Simulation summary

Calculations on cleavage along the (111) plane of TaC in Fm-3m (cleaved between atomic layers 1.29 Å apart, one surface C-terminated and the other Ta-terminated) with r2SCAN+rVV10 on r2SCAN geometries (remark: not checked against measurements; r2SCAN probably overstates the clean faces' magnetism) yield an unrelaxed work of separation (both surfaces combined) of 10.82 J/m2 and a maximum traction under rigid separation (estimated at the r2SCAN peak-traction opening) of 72.0 GPa.